First-principles data

- Ca-Ta co-doped wurtzite AlN with 16.7% Ca and 8.33% Ta on the cation sites, unstressed single-domain crystal, disorder represented by a single Al₃₆Ca₈Ta₄N₄₈ quasirandom cell: LDA (remark: the same calculation in r2SCAN+rVV10 missed its lab check) piezoelectric tensor component d33 13.0 pm/V, piezoelectric tensor component d31 -5.1 pm/V, piezoelectric tensor component d15 -5.4 pm/V, effective thin-film piezoelectric constant d33,f, clamped in plane, along c 7.88 pm/V
- orthorhombic Pca2_1 ZrO₂ with Y and Ga on 6.25% and 6.25% of the cation sites and compensating V_O on 3.12% of the O sites, σ = 0, Zr₂₈Y₂Ga₂O₆₂ SQS (one configuration), monodomain, direction 1 = longest axis, direction 3 = +P defined from the fluorite structure: r²SCAN+rVV10 (remark: not checked against measurements; functionals disagree widely) piezoelectric tensor component d33 -7.3 pm/V, effective thin-film piezoelectric constant d33,f, clamped in plane, along c -6.34 pm/V
- barium-doped HfO₂ in the polar Pca2_1 phase, Ba on 9.38% of cation sites with compensating V_O on 4.69% of O sites, σ = 0, Hf₂₉Ba₃O₆₁ SQS (one configuration), monodomain, direction 1 = longest axis, direction 3 = +P defined from the fluorite structure: r²SCAN+rVV10 (remark: not checked against measurements; a more distorted form of the stress-free polar phase is lower) piezoelectric tensor component d33 -3.6 pm/V, piezoelectric tensor component d31 -2.7 pm/V, piezoelectric tensor component d32 -3.6 pm/V, piezoelectric tensor component d15 -2.9 pm/V, piezoelectric tensor component d24 4.0 pm/V, effective thin-film piezoelectric constant d33,f, clamped in plane, along c -5.60 pm/V
- Ce-doped polar orthorhombic Hf₀.₅Zr₀.₅O₂ (Pca2₁) with Ce on 9.38% of cation sites, σ = 0, Zr₁₅Hf₁₄Ce₃O₆₄ SQS (one configuration), monodomain, direction 1 = longest axis, direction 3 = +P defined from the fluorite structure: r²SCAN (remark: not checked against measurements) piezoelectric tensor component d33 -2.1 pm/V, piezoelectric tensor component d31 -3.6 pm/V, piezoelectric tensor component d32 -2.0 pm/V, piezoelectric tensor component d15 -3.1 pm/V, piezoelectric tensor component d24 8.0 pm/V, effective thin-film piezoelectric constant d33,f, clamped in plane, along c -3.88 pm/V
- wurtzite AlN with Zn on 4.17% of the cation sites and Ta on 2.08% of the cation sites, stress-free, one quasi-random Al45Zn2TaN48 cell, single domain: HSE (remark: the same calculation in r2SCAN+rVV10 missed its lab check) piezoelectric tensor component d33 5.8 pm/V, piezoelectric tensor component d31 -2.4 pm/V, piezoelectric tensor component d15 -2.7 pm/V, effective thin-film piezoelectric constant d33,f, clamped in plane, along c 4.38 pm/V
- polar orthorhombic (Pca21) HfO2 with La on 12.5% of the cation sites and compensating vacancies on 3.12% of the O sites, with the dopants clustered on neighbouring sites, stress-free, Hf28La4O62 cell, single domain, axis 1 the long one and 3 along the polarization as counted from fluorite: r²SCAN+rVV10 (remark: not checked against measurements; the polar phase is strongly distorted; uncertain, as one strain is very soft; functionals disagree widely) piezoelectric tensor component d33 -1.8 pm/V
- Ge-doped wurtzite Al₀.₆₇Sc₀.₃₃N with Ge on 6.25% of cation sites and charge-compensating vacancies on 2.08% of cation sites, unstressed single-domain crystal, disorder represented by a single Al₂₈Sc₁₆Ge₃N₄₈ quasirandom cell: LDA (remark: the same calculation in r2SCAN+rVV10 missed its lab check) piezoelectric tensor component d33 29.0 pm/V, piezoelectric tensor component d31 -9.9 pm/V, piezoelectric tensor component d15 -2.8 pm/V, effective thin-film piezoelectric constant d33,f, clamped in plane, along c 15.23 pm/V
- wurtzite GaN with Zn on 18.8% of the cation sites and compensating vacancies on 6.25% of the N sites, unstressed single-domain crystal, disorder represented by a single Ga₃₉Zn₉N₄₅ quasirandom cell: HSE (remark: the same calculation in r2SCAN+rVV10 missed its lab check) piezoelectric tensor component d33 3.7 pm/V, piezoelectric tensor component d31 -1.9 pm/V, piezoelectric tensor component d15 -3.5 pm/V, effective thin-film piezoelectric constant d33,f, clamped in plane, along c 2.63 pm/V
- Li-B co-doped wurtzite ZnO with 4.17% Li and 4.17% B on the cation sites, unstressed single-domain crystal, disorder represented by a single Zn₄₄Li₂B₂O₄₈ quasirandom cell: LDA (remark: the same calculation in r2SCAN+rVV10 missed its lab check) piezoelectric tensor component d33 10.8 pm/V, piezoelectric tensor component d31 -5.5 pm/V, piezoelectric tensor component d15 -13.0 pm/V, effective thin-film piezoelectric constant d33,f, clamped in plane, along c 5.37 pm/V
- Sr-Hf co-doped wurtzite AlN with 25% Sr and 25% Hf on the cation sites, unstressed single-domain crystal, disorder represented by a single Al₂₄Sr₁₂Hf₁₂N₄₈ quasirandom cell: HSE (remark: the same calculation in r2SCAN+rVV10 missed its lab check) piezoelectric tensor component d33 20.0 pm/V, piezoelectric tensor component d31 -7.5 pm/V, piezoelectric tensor component d15 -4.4 pm/V, effective thin-film piezoelectric constant d33,f, clamped in plane, along c 10.50 pm/V
- polar orthorhombic (Pca21) ZrO2 with Er on 6.25% of the cation sites and compensating vacancies on 1.56% of the O sites, stress-free, one quasi-random Zr30Er2O63 cell, single domain, axis 1 the long one and 3 along the polarization as counted from fluorite: LDA (remark: not checked against measurements) piezoelectric tensor component d33 -3.4 pm/V, piezoelectric tensor component d31 0.8 pm/V, piezoelectric tensor component d32 -3.4 pm/V, piezoelectric tensor component d15 -1.0 pm/V, piezoelectric tensor component d24 9.6 pm/V, effective thin-film piezoelectric constant d33,f, clamped in plane, along c -4.32 pm/V
- Si-doped wurtzite AlN with Si on 6.25% of cation sites and charge-compensating vacancies on 2.08% of cation sites, unstressed single-domain crystal, disorder represented by a single Al₄₄Si₃N₄₈ quasirandom cell: r²SCAN (remark: the same calculation in r2SCAN+rVV10 missed its lab check) piezoelectric tensor component d33 5.0 pm/V, piezoelectric tensor component d31 -2.0 pm/V, piezoelectric tensor component d15 -2.6 pm/V, effective thin-film piezoelectric constant d33,f, clamped in plane, along c 3.92 pm/V
- lead-doped Hf₀.₅Zr₀.₅O₂ in the polar Pca2_1 phase, Pb on 9.38% of cation sites with compensating V_O on 4.69% of O sites, σ = 0, Zr₁₅Hf₁₄Pb₃O₆₁ SQS (one configuration), monodomain, direction 1 = longest axis, direction 3 = +P defined from the fluorite structure: LDA (remark: not checked against measurements) piezoelectric tensor component d33 -3.8 pm/V, piezoelectric tensor component d31 -0.2 pm/V, piezoelectric tensor component d32 -6.1 pm/V, piezoelectric tensor component d15 -2.2 pm/V, piezoelectric tensor component d24 9.0 pm/V, effective thin-film piezoelectric constant d33,f, clamped in plane, along c -5.66 pm/V
- Zn-Ge co-doped wurtzite AlN with 16.7% Zn and 16.7% Ge on the cation sites, unstressed single-domain crystal, disorder represented by a single Al₃₂Zn₈Ge₈N₄₈ quasirandom cell: LDA (remark: the same calculation in r2SCAN+rVV10 missed its lab check) piezoelectric tensor component d33 4.4 pm/V, piezoelectric tensor component d31 -2.1 pm/V, piezoelectric tensor component d15 -3.7 pm/V, effective thin-film piezoelectric constant d33,f, clamped in plane, along c 3.25 pm/V
- Be-Ti co-doped wurtzite AlN with 8.33% Be and 8.33% Ti on the cation sites, unstressed single-domain crystal, disorder represented by a single Al₄₀Be₄Ti₄N₄₈ quasirandom cell: r²SCAN (remark: the same calculation in r2SCAN+rVV10 missed its lab check) piezoelectric tensor component d33 6.8 pm/V, piezoelectric tensor component d31 -2.5 pm/V, piezoelectric tensor component d15 -1.7 pm/V, effective thin-film piezoelectric constant d33,f, clamped in plane, along c 5.12 pm/V
- wurtzite AlN with As on 8.33% of the anion sites, stress-free, Al48N44As4 cell, single domain: GGA-PBEsol (remark: the same calculation in r2SCAN+rVV10 missed its lab check) piezoelectric tensor component d33 5.4 pm/V, piezoelectric tensor component d31 -2.1 pm/V, piezoelectric tensor component d15 -3.3 pm/V, effective thin-film piezoelectric constant d33,f, clamped in plane, along c 4.25 pm/V
- yttrium-doped wurtzite Al₀.₆₇Sc₀.₃₃N (2.08% of cation sites), unstressed single-domain crystal, disorder represented by a single Al₃₁Sc₁₆YN₄₈ quasirandom cell: r²SCAN (remark: the same calculation in r2SCAN+rVV10 missed its lab check) piezoelectric tensor component d33 21.9 pm/V, piezoelectric tensor component d31 -8.0 pm/V, piezoelectric tensor component d15 -2.4 pm/V, effective thin-film piezoelectric constant d33,f, clamped in plane, along c 11.82 pm/V
- neodymium-doped wurtzite AlN (8.33% of cation sites), unstressed single-domain crystal, disorder represented by a single Al₄₄Nd₄N₄₈ quasirandom cell: r²SCAN (remark: the same calculation in r2SCAN+rVV10 missed its lab check) piezoelectric tensor component d33 6.0 pm/V, piezoelectric tensor component d31 -2.6 pm/V, piezoelectric tensor component d15 -3.6 pm/V, effective thin-film piezoelectric constant d33,f, clamped in plane, along c 4.34 pm/V
- wurtzite AlN with Sc on 41.7% of the cation sites, with the dopants filling adjacent basal planes in turn, stress-free, Al28Sc20N48 cell, single domain: r²SCAN+rVV10 piezoelectric tensor component d33 12.9 pm/V, piezoelectric tensor component d31 -5.3 pm/V, piezoelectric tensor component d15 -4.7 pm/V, effective thin-film piezoelectric constant d33,f, clamped in plane, along c 7.18 pm/V
- Ce-doped polar orthorhombic HfO₂ (Pca2₁) with Ce on 9.38% of cation sites, σ = 0, Hf₂₉Ce₃O₆₄ SQS (one configuration), monodomain, direction 1 = longest axis, direction 3 = +P defined from the fluorite structure: GGA-PBEsol (remark: not checked against measurements) piezoelectric tensor component d33 -2.6 pm/V, piezoelectric tensor component d31 -2.4 pm/V, piezoelectric tensor component d32 -1.6 pm/V, piezoelectric tensor component d15 -2.1 pm/V, piezoelectric tensor component d24 8.1 pm/V, effective thin-film piezoelectric constant d33,f, clamped in plane, along c -3.90 pm/V
- Zn-Ti co-doped wurtzite AlN with 12.5% Zn and 12.5% Ti on the cation sites, unstressed single-domain crystal, disorder represented by a single Al₃₆Zn₆Ti₆N₄₈ quasirandom cell: r²SCAN (remark: the same calculation in r2SCAN+rVV10 missed its lab check) piezoelectric tensor component d33 7.8 pm/V, piezoelectric tensor component d31 -3.0 pm/V, piezoelectric tensor component d15 -2.3 pm/V, effective thin-film piezoelectric constant d33,f, clamped in plane, along c 5.49 pm/V
- Sr-Zr co-doped wurtzite AlN with 25% Sr and 25% Zr on the cation sites, unstressed single-domain crystal, disorder represented by a single Al₂₄Sr₁₂Zr₁₂N₄₈ quasirandom cell: LDA (remark: the same calculation in r2SCAN+rVV10 missed its lab check) piezoelectric tensor component d33 28.1 pm/V, piezoelectric tensor component d31 -10.1 pm/V, piezoelectric tensor component d15 -6.3 pm/V, effective thin-film piezoelectric constant d33,f, clamped in plane, along c 14.32 pm/V
- polar orthorhombic (Pca21) Hf0.5Zr0.5O2 with Ca on 6.25% of the cation sites and Nb on 12.5% of the cation sites, stress-free, one quasi-random Hf13Zr13Nb4Ca2O64 cell, single domain, axis 1 the long one and 3 along the polarization as counted from fluorite: GGA-PBEsol (remark: not checked against measurements) piezoelectric tensor component d33 -2.6 pm/V, piezoelectric tensor component d31 -3.6 pm/V, piezoelectric tensor component d32 -2.6 pm/V, piezoelectric tensor component d15 -2.3 pm/V, piezoelectric tensor component d24 11.3 pm/V, effective thin-film piezoelectric constant d33,f, clamped in plane, along c -4.59 pm/V
- chromium-doped HfO₂ in the polar Pca2_1 phase, Cr on 12.5% of cation sites with compensating V_O on 3.12% of O sites, σ = 0, Hf₂₈Cr₄O₆₂ SQS (one configuration), monodomain, direction 1 = longest axis, direction 3 = +P defined from the fluorite structure: HSE (remark: not checked against measurements) piezoelectric tensor component d33 -1.6 pm/V, piezoelectric tensor component d31 -2.9 pm/V, piezoelectric tensor component d32 -1.3 pm/V, piezoelectric tensor component d15 -3.4 pm/V, piezoelectric tensor component d24 5.4 pm/V, effective thin-film piezoelectric constant d33,f, clamped in plane, along c -2.81 pm/V
- Ce-doped polar orthorhombic (Pca2_1) HfO₂ with Ce on 12.5% of cation sites, the dopants filling adjacent cation planes normal to the polar phase's c axis in turn, σ = 0, Hf₂₈Ce₄O₆₄ simulation cell, monodomain, direction 1 = longest axis, direction 3 = +P defined from the fluorite structure: GGA-PBEsol (remark: not checked against measurements) piezoelectric tensor component d33 -2.4 pm/V, piezoelectric tensor component d31 -2.0 pm/V, piezoelectric tensor component d32 -2.2 pm/V, piezoelectric tensor component d15 -1.5 pm/V, piezoelectric tensor component d24 7.5 pm/V, effective thin-film piezoelectric constant d33,f, clamped in plane, along c -3.83 pm/V
- gadolinium-doped wurtzite AlN (33.3% of cation sites), unstressed single-domain crystal, disorder represented by a single Al₃₂Gd₁₆N₄₈ quasirandom cell: HSE (remark: the same calculation in r2SCAN+rVV10 missed its lab check) piezoelectric tensor component d33 14.4 pm/V, piezoelectric tensor component d31 -6.7 pm/V, piezoelectric tensor component d15 -6.2 pm/V, effective thin-film piezoelectric constant d33,f, clamped in plane, along c 7.73 pm/V
- cobalt-doped HfO₂ in the polar Pca2_1 phase, Co on 3.12% of cation sites with compensating V_O on 1.56% of O sites, σ = 0, Hf₃₁CoO₆₃ SQS (one configuration), monodomain, direction 1 = longest axis, direction 3 = +P defined from the fluorite structure: HSE (remark: not checked against measurements) piezoelectric tensor component d33 -1.4 pm/V, piezoelectric tensor component d31 -3.9 pm/V, piezoelectric tensor component d32 -1.8 pm/V, piezoelectric tensor component d15 -3.7 pm/V, piezoelectric tensor component d24 5.5 pm/V, effective thin-film piezoelectric constant d33,f, clamped in plane, along c -2.97 pm/V
- polar orthorhombic (Pca21) ZrO₂ with 6.25% Si on the cation sites, the dopants filling adjacent cation planes in turn, normal to the b axis, σ = 0, Zr₃₀Si₂O₆₄ simulation cell, monodomain, direction 1 = longest axis, direction 3 = +P defined from the fluorite structure: r²SCAN+rVV10 (remark: not checked against measurements) piezoelectric tensor component d33 -4.7 pm/V, piezoelectric tensor component d31 -3.1 pm/V, piezoelectric tensor component d32 -1.9 pm/V, piezoelectric tensor component d15 -4.2 pm/V, piezoelectric tensor component d24 13.9 pm/V, effective thin-film piezoelectric constant d33,f, clamped in plane, along c -6.20 pm/V
- Gd,Ta-codoped polar orthorhombic Hf₀.₅Zr₀.₅O₂ (Pca2₁) with 12.5% Gd and 12.5% Ta on the cation sites, σ = 0, Hf₁₂Zr₁₂Gd₄Ta₄O₆₄ SQS (one configuration), monodomain, direction 1 = longest axis, direction 3 = +P defined from the fluorite structure: HSE (remark: not checked against measurements) piezoelectric tensor component d33 -2.6 pm/V, piezoelectric tensor component d31 -8.9 pm/V, piezoelectric tensor component d32 -1.7 pm/V, piezoelectric tensor component d15 -6.3 pm/V, piezoelectric tensor component d24 7.2 pm/V, effective thin-film piezoelectric constant d33,f, clamped in plane, along c -4.91 pm/V
- Y,Nb-codoped polar orthorhombic ZrO₂ (Pca2₁) with 6.25% Y and 6.25% Nb on the cation sites, σ = 0, Zr₂₈Y₂Nb₂O₆₄ SQS (one configuration), monodomain, direction 1 = longest axis, direction 3 = +P defined from the fluorite structure: r²SCAN+rVV10 (remark: not checked against measurements) piezoelectric tensor component d33 -2.9 pm/V, piezoelectric tensor component d31 -3.2 pm/V, piezoelectric tensor component d32 -3.1 pm/V, piezoelectric tensor component d15 -3.1 pm/V, piezoelectric tensor component d24 9.3 pm/V, effective thin-film piezoelectric constant d33,f, clamped in plane, along c -4.82 pm/V
- hexagonal wurtzite GaN with a cation-site Mg fraction of 8.33% and an anion-site O fraction of 8.33%, unstressed single-domain crystal, disorder represented by a single Ga₄₄Mg₄N₄₄O₄ quasirandom cell: r²SCAN+rVV10 (remark: this method missed its lab check) piezoelectric tensor component d33 3.3 pm/V, piezoelectric tensor component d31 -1.7 pm/V, piezoelectric tensor component d15 -3.7 pm/V, effective thin-film piezoelectric constant d33,f, clamped in plane, along c 2.41 pm/V
- w-Al₀.₇₅Sc₀.₂₅N with 4.17% As on the anion sublattice, unstressed single-domain crystal, disorder represented by a single Al₃₆Sc₁₂N₄₆As₂ quasirandom cell: r²SCAN+rVV10 (remark: this method missed its lab check) piezoelectric tensor component d33 11.1 pm/V, piezoelectric tensor component d31 -4.2 pm/V, piezoelectric tensor component d15 -2.6 pm/V, effective thin-film piezoelectric constant d33,f, clamped in plane, along c 7.42 pm/V